{"formula": "L12 Ni3In", "xc": "DFT-r2SCAN", "magnetic moment per atom [μB per atom]": 0.23}
{"formula": "tetragonal RbErTe4", "sg": "#125", "xc": "DFT-r2SCAN", "crystal density [g/cm^3]": 5.95, "ΔE vs. competing phases [meV/atom]": 5}
{"formula": "MoRu7", "sg": "P-6m2", "xc": "MS2", "crystal density [g/cm^3]": 12.26, "electronic DOS g(E_F) [per eV per atom]": 0.73}
{"formula": "tetragonal LaOsGe3", "sg": "#107", "xc": "DFT-PBEsol", "calculated band-gap energy [eV]": 0.00}
{"formula": "hexagonal GaZr4N3", "sg": "#194", "case": "compare: mixture", "xc": "LDA against the same mixture relaxed again", "LDA decomposition energy (compound minus competing-phase mixture) [meV/atom]": 10}
{"formula": "benitoite-type BaTiGe3O9", "xc": "DFT-r2SCAN", "volume per atom [Å³ per atom]": 14.7}
{"formula": "Fe4Ni15Sn", "sg": "P4/mmm", "xc": "DFT-r2SCAN", "crystal density [g/cm^3]": 9.05, "ΔE vs. competing phases [meV/atom]": 13, "energy of cohesion [eV per atom]": 4.70, "electronic DOS g(E_F) [per eV per atom]": 0.57}
{"formula": "trigonal Ba5V5O14", "sg": "#164", "xc": "r2SCAN+U", "remark": "the magnetic order is undecided", "magnetic moment per atom [μB per atom]": 0.29}